Relaxed structures from a DFT study of a regular As-As bond near the interface of Al2O3 on As-terminated GaAs(001)

They can include metastable forms and reference structures, such as a clean host or a free molecule. Learned potentials proposed many of the starting structures, and made any amorphous part.

A reaction's end (Al56As56FGa48H5O78), relaxed in HSE06:
244
Lattice="11.3358 0 0 0 11.3358 0 -0.0883 -0.3394 31.3893" pbc="T T T"
As 9.625 3.474 0.033
As 3.623 3.525 0.269
As 1.101 6.512 0.256
As 7.555 7.339 0.303
As 0.865 0.407 0.38
H 0.04 5.46 0.53
As 10.337 10.042 0.558
As 4.861 10.165 0.742
As 6.561 0.59 0.917
Ga 8.585 5.3 1.377
Ga 11.169 2.544 1.615
Ga 5.385 2.693 1.742
Ga 2.709 5.288 1.681
Ga 0.041 8.078 1.792
Ga 5.904 8.187 1.871
Ga 2.758 11.032 1.879
Ga 8.579 10.955 2.075
As 7.08 3.992 2.985
As 4.239 6.756 3.038
As 1.322 3.869 3.146
As 9.841 6.694 3.106
As 1.442 9.495 3.236
As 4.129 1.182 3.27
As 9.944 1.181 3.284
As 7.145 9.554 3.444
Ga 5.655 5.343 4.482
Ga 11.273 5.315 4.548
Ga 8.414 2.594 4.561
Ga 2.873 8.09 4.608
Ga 0.008 10.987 4.618
Ga 5.606 11.058 4.649
Ga 2.717 2.56 4.672
Ga 8.553 8.058 4.705
As 7.053 1.142 6.011
As 9.855 3.948 6.018
As 4.23 3.972 5.984
As 1.396 6.704 5.988
As 7.029 6.7 6.033
As 4.216 9.584 6.025
As 9.943 9.564 6.04
As 1.376 1.074 6.067
Ga 5.625 2.548 7.418
Ga 11.27 2.505 7.432
Ga 2.812 5.341 7.441
Ga 0.023 8.145 7.432
Ga 5.647 8.178 7.429
Ga 8.484 11.013 7.402
Ga 8.456 5.327 7.467
Ga 2.81 10.999 7.467
As 4.237 1.113 8.845
As 1.379 3.913 8.842
As 9.903 6.758 8.843
As 7.072 9.6 8.832
As 9.875 1.083 8.855
As 7.036 3.921 8.875
As 4.216 6.782 8.852
As 1.396 9.567 8.867
Ga 2.806 2.515 10.271
Ga 8.456 2.495 10.273
Ga 11.296 5.326 10.267
Ga 5.638 5.378 10.264
Ga 2.807 8.176 10.3
Ga 8.488 8.178 10.254
Ga 5.675 11.043 10.251
Ga 11.296 10.982 10.258
As 1.39 1.058 11.649
As 7.084 1.088 11.725
As 9.841 3.936 11.684
As 4.223 3.976 11.67
As 1.379 6.731 11.694
As 7.085 6.765 11.688
As 4.25 9.632 11.651
As 9.87 9.585 11.702
Ga 11.261 2.461 13.008
Ga 5.678 8.233 13.043
Ga 5.684 2.599 13.062
Ga 2.804 5.348 13.144
Ga 11.26 8.121 13.089
Ga 2.853 11.038 13.093
Ga 8.439 5.332 13.176
Ga 8.492 10.994 13.177
As 4.24 1.247 14.438
As 1.34 3.822 14.414
As 1.412 9.533 14.412
As 9.922 1.109 14.543
As 4.286 6.859 14.478
As 7.024 3.931 14.643
As 9.866 6.74 14.598
As 6.986 9.615 14.585
Ga 0.187 11.082 15.821
Ga 5.624 -0.115 15.889
Ga 11.22 5.103 15.893
Ga 2.851 8.249 15.928
Ga 2.773 2.539 15.956
Ga 8.529 2.508 16.048
Ga 5.464 5.338 15.995
Ga 8.368 8.155 15.992
As 1.93 6.134 16.972
As 10.063 9.543 17.079
H 11.039 8.401 17.159
As 3.728 10.274 17.151
As 1.881 0.664 17.375
As 3.665 4.397 17.397
As 7.093 1.048 17.482
As 10.141 3.625 17.476
As 7.032 6.666 17.518
H 6.078 2.16 17.738
H 1.513 6.413 18.39
F 1.382 9.114 18.506
Al 8.708 5.203 18.611
Al 10.045 9.84 19.468
Al 4.256 10.295 19.527
O 9.714 6.107 19.729
Al 6.382 7.414 19.741
O 5.054 8.731 20.011
O 8.414 10.177 20.031
O 5.38 0.311 20.095
O 10.799 8.339 20.059
O 8.193 4.313 20.153
Al 1.215 9.07 20.204
O 2.738 2.003 20.299
O 2.263 7.426 20.301
O 2.681 10.452 20.309
Al 7.282 0.115 20.355
O 5.481 3.242 20.444
O 0.053 10.695 20.395
Al 1.508 0.57 20.486
O 5.144 6.254 20.479
O 8.258 1.593 20.579
Al 4.451 1.784 20.605
O 0.275 1.971 20.637
O 0.362 4.638 20.66
Al 3.95 7.545 20.73
Al 7.25 3.058 20.834
O 7.719 7.777 20.822
O 2.852 4.666 20.859
Al 1.565 5.898 20.864
Al 1.541 3.268 20.98
Al 9.889 4.758 20.951
Al 9.563 7.42 20.963
Al 4.602 4.692 21.165
Al 10.002 1.651 21.302
Al 7.85 9.195 21.963
O 9.69 3.26 22.077
O 1.086 9.076 22.064
O 7.228 10.886 22.143
O 9.712 6.044 22.207
O 9.574 8.909 22.208
O 1.762 0.645 22.339
Al 10.954 10.102 22.342
O 4.414 1.668 22.369
O 10.149 0.387 22.504
O 3.782 7.723 22.462
O 7.013 2.887 22.608
O 1.32 6.38 22.566
O 1.48 3.458 22.93
O 4.864 4.509 22.878
Al 3.394 0.375 23.041
Al 2.064 7.961 22.963
O 4.148 10.237 23.064
O 6.67 8.506 23.225
Al 4.929 8.79 23.327
Al 8.572 3.046 23.429
Al 5.452 2.593 23.464
Al 1.366 1.82 23.617
Al 1.313 5.07 23.746
Al 7.529 0.217 23.778
Al 9.531 5.915 23.933
O 8.657 1.534 24.238
O 11.216 10.303 24.167
O 6.032 0.927 24.387
O 8.488 4.487 24.386
Al 10.071 0.387 24.509
O 2.764 1.14 24.525
O 8.746 7.371 24.488
O -0.026 1.786 24.631
Al 4.606 5.038 24.613
O 2.775 5.57 24.621
O 2.062 8.482 24.644
O 8.665 10.405 24.578
O 11.094 5.355 24.683
Al 6.735 7.647 24.87
O 4.966 3.306 24.969
O 6.288 5.915 25.047
O 4.928 8.217 24.99
Al 9.124 8.877 25.345
Al 0.783 9.502 25.383
Al 3.468 9.001 25.813
Al 7.499 4.869 25.852
Al 5.614 0.354 26.016
O 4.255 10.584 25.994
Al 2.865 0.528 26.2
O 7.583 8.515 26.284
O 10.737 8.739 26.291
Al -0.015 1.96 26.408
Al 2.745 6.013 26.397
O 1.919 10.321 26.383
O 10.318 0.491 26.515
O 4.164 5.025 26.511
Al 10.826 5.101 26.515
O 8.989 5.591 26.618
Al 4.741 3.371 26.742
O 1.711 1.845 26.837
O 6.991 0.052 26.945
O 4.467 1.507 26.853
O 10.626 3.443 26.992
O 6.56 3.816 26.98
O 1.149 5.59 26.975
O 3.15 7.674 26.97
Al 7.727 8.394 28.006
Al 11.126 8.676 28.105
Al 10.339 0.299 28.282
O 3.773 3.141 28.433
Al 8.833 5.636 28.393
O 7.432 6.729 28.499
Al 1.731 2.342 28.577
O 10.556 5.497 28.648
O 9.421 8.595 28.627
Al 6.948 0.122 28.656
O 11.216 1.751 28.742
O 1.042 7.608 28.688
O 0.205 10.327 28.671
Al 4.455 1.386 28.753
Al 6.811 3.562 28.751
Al 2.958 7.701 28.761
O 8.476 4.015 28.897
Al 1.054 5.726 28.902
O 5.149 -0.25 29.008
O 6.241 1.919 29.008
O 8.812 0.004 29.122
O 2.673 0.879 29.082
Al 10.562 3.52 29.062
O 1.076 3.881 29.15
O 2.916 5.893 29.08
O 7.124 9.528 29.232
O 4.842 7.786 29.296
O 5.668 4.857 29.413
O 2.941 9.418 29.386
Al 3.909 4.484 29.632
Al 1.754 10.738 29.563
Al 6.111 6.57 29.743
Al 4.753 9.539 29.743
Al 8.812 9.721 29.962
H 6.851 0.418 30.852

A reaction's end (Al56As56FGa48H5O78), relaxed in HSE06:
244
Lattice="11.3358 0 0 0 11.3358 0 -0.0883 -0.3394 31.3893" pbc="T T T"
As 9.623 3.467 0.037
As 3.626 3.512 0.266
As 1.107 6.502 0.255
As 7.562 7.341 0.292
As 0.865 0.397 0.38
H 0.046 5.451 0.534
As 10.339 10.03 0.553
As 4.865 10.157 0.738
As 6.566 0.581 0.913
Ga 8.594 5.301 1.375
Ga 11.174 2.537 1.612
Ga 5.393 2.686 1.738
Ga 2.717 5.279 1.678
Ga 0.049 8.072 1.787
Ga 5.912 8.184 1.867
Ga 2.764 11.026 1.876
Ga 8.586 10.947 2.071
As 7.088 3.986 2.978
As 4.25 6.747 3.03
As 1.331 3.861 3.141
As 9.853 6.69 3.104
As 1.451 9.487 3.232
As 4.139 1.174 3.265
As 9.952 1.172 3.278
As 7.154 9.547 3.44
Ga 5.666 5.337 4.476
Ga 11.285 5.308 4.542
Ga 8.425 2.588 4.554
Ga 2.886 8.082 4.6
Ga 0.016 10.979 4.611
Ga 5.618 11.052 4.644
Ga 2.729 2.554 4.666
Ga 8.564 8.054 4.701
As 7.067 1.135 6.005
As 9.869 3.939 6.011
As 4.244 3.965 5.978
As 1.411 6.695 5.981
As 7.042 6.693 6.025
As 4.23 9.575 6.017
As 9.951 9.561 6.037
As 1.389 1.065 6.055
Ga 5.642 2.542 7.411
Ga 11.286 2.494 7.421
Ga 2.83 5.335 7.437
Ga 0.037 8.14 7.419
Ga 5.663 8.171 7.422
Ga 8.495 11.01 7.405
Ga 8.471 5.321 7.456
Ga 2.823 10.992 7.453
As 4.252 1.104 8.83
As 1.396 3.9 8.831
As 4.239 6.774 8.848
As 9.917 6.755 8.827
As 7.082 9.592 8.832
As 9.896 1.079 8.853
As 7.057 3.915 8.866
As 1.413 9.56 8.852
Ga -0.024 5.32 10.243
Ga 8.507 8.171 10.248
Ga 5.679 11.037 10.248
Ga 2.829 2.504 10.258
Ga 8.485 2.503 10.269
Ga 5.667 5.373 10.26
Ga 2.826 8.174 10.284
Ga -0.025 10.964 10.25
As 1.406 1.048 11.633
As 7.112 1.078 11.697
As 4.247 3.965 11.655
As 9.858 3.964 11.682
As 1.4 6.721 11.663
As 7.109 6.762 11.69
As 4.252 9.626 11.656
As 9.888 9.571 11.698
Ga 11.271 2.457 12.969
Ga 5.736 2.601 13.029
Ga 5.708 8.241 13.037
Ga 2.832 5.354 13.113
Ga 11.271 8.079 13.068
Ga 2.836 11.02 13.097
Ga 8.472 5.363 13.211
Ga 8.502 10.989 13.169
As 4.319 1.203 14.393
As 1.36 3.829 14.37
As 1.395 9.476 14.423
As 9.952 1.112 14.496
As 4.319 6.844 14.46
As 7.061 3.919 14.636
As 7.057 9.558 14.583
As 9.922 6.757 14.659
Ga 2.944 2.657 15.813
Ga -0.028 10.853 15.825
Ga 5.724 -0.147 15.866
Ga 11.25 5.068 15.901
Ga 2.852 8.186 15.907
Ga 8.543 2.462 16.048
Ga 5.535 5.354 15.982
Ga 8.539 8.251 16.125
As 1.99 0.576 16.906
As 1.968 6.086 16.97
As 3.801 10.202 17.114
As 9.433 10.251 17.16
As 3.739 4.383 17.392
As 7.026 1.116 17.513
As 10.152 3.598 17.474
As 7.076 6.681 17.509
H 5.918 2.206 17.615
H 1.656 0.821 18.36
H 1.569 6.378 18.388
F 1.262 9.131 18.452
Al 8.709 5.176 18.606
Al 9.98 9.836 19.422
Al 4.215 10.282 19.531
O 9.718 6.066 19.733
Al 6.357 7.378 19.725
O 10.724 8.334 20.015
O 5.011 8.71 19.98
O 5.33 0.285 20.113
O 8.183 4.279 20.145
O 8.343 10.11 20.142
Al 1.135 9.039 20.157
O 2.696 1.939 20.314
O 2.216 7.399 20.267
O 2.619 10.435 20.265
Al 7.236 0.101 20.385
O 0.01 10.673 20.416
O 5.455 3.22 20.452
O 5.1 6.231 20.456
Al 1.469 0.51 20.636
O 8.237 1.563 20.597
Al 4.419 1.765 20.618
O 0.262 1.924 20.694
O 0.346 4.595 20.671
Al 3.908 7.526 20.7
Al 7.23 3.035 20.83
O 7.686 7.717 20.816
O 2.832 4.628 20.853
Al 1.542 5.864 20.859
Al 1.52 3.234 21
Al 9.872 4.724 20.957
Al 9.526 7.389 20.953
Al 4.582 4.675 21.168
Al 9.971 1.614 21.327
Al 7.831 9.2 21.899
O 1.043 9.038 22.034
O 9.672 3.231 22.087
O 9.695 6.015 22.206
O 9.54 8.857 22.217
O 7.174 10.886 22.173
Al 10.902 10.048 22.344
O 1.77 0.603 22.421
O 4.392 1.672 22.384
O 3.752 7.719 22.431
O 10.118 0.346 22.522
O 6.995 2.882 22.608
O 1.313 6.356 22.558
O 4.846 4.505 22.882
Al 2.039 7.95 22.947
O 1.475 3.436 22.95
Al 3.421 0.376 23.107
O 4.132 10.22 23.054
O 6.655 8.487 23.195
Al 4.917 8.769 23.3
Al 8.551 3.031 23.437
Al 5.439 2.601 23.469
Al 1.371 1.812 23.667
Al 7.501 0.201 23.797
Al 1.303 5.058 23.752
Al 9.516 5.899 23.932
O 8.636 1.518 24.246
O 11.178 10.254 24.169
O 6.002 0.92 24.4
O 8.474 4.472 24.392
Al 10.048 0.359 24.513
O 8.729 7.352 24.49
O 2.781 1.157 24.569
O -0.039 1.752 24.648
Al 4.597 5.037 24.621
O 2.763 5.561 24.627
O 2.049 8.472 24.629
O 8.641 10.393 24.593
O 11.082 5.342 24.684
Al 6.731 7.638 24.844
O 4.96 3.306 24.977
O 6.276 5.908 25.045
O 4.912 8.202 24.966
Al 9.114 8.861 25.34
Al 0.767 9.478 25.385
Al 3.461 8.984 25.797
Al 7.486 4.864 25.856
Al 5.597 0.344 26.03
O 4.241 10.568 26.005
Al 2.851 0.515 26.233
O 7.566 8.504 26.274
O 10.725 8.714 26.297
Al -0.041 1.938 26.428
Al 2.732 6.002 26.403
O 1.899 10.312 26.376
O 10.294 0.468 26.529
O 4.155 5.02 26.517
Al 10.813 5.088 26.516
O 8.979 5.582 26.621
Al 4.731 3.365 26.75
O 4.455 1.497 26.867
O 1.688 1.831 26.851
O 6.979 0.044 26.952
O 10.609 3.431 26.995
O 6.55 3.811 26.987
O 1.135 5.576 26.977
O 3.137 7.666 26.964
Al 7.71 8.385 27.994
Al 11.111 8.661 28.11
Al 10.319 0.278 28.296
O 3.767 3.136 28.437
Al 8.823 5.631 28.394
O 7.418 6.719 28.492
Al 1.707 2.328 28.587
O 9.402 8.583 28.628
Al 6.937 0.115 28.663
O 11.193 1.738 28.745
O 10.544 5.49 28.651
O 1.032 7.597 28.69
O 0.194 10.312 28.677
Al 4.446 1.385 28.766
Al 6.803 3.556 28.756
Al 2.948 7.693 28.758
O 8.468 4.009 28.902
Al 1.043 5.715 28.904
O 5.138 -0.252 29.017
O 6.234 1.914 29.015
O 8.793 -0.018 29.137
O 2.66 0.868 29.082
Al 10.541 3.512 29.065
O 2.905 5.883 29.074
O 1.059 3.869 29.155
O 7.098 9.509 29.229
O 4.831 7.773 29.294
O 5.661 4.852 29.42
O 2.937 9.409 29.384
Al 3.902 4.479 29.633
Al 1.746 10.723 29.565
Al 6.104 6.565 29.741
Al 4.753 9.528 29.739
Al 8.785 9.692 29.973
H 6.856 0.412 30.849
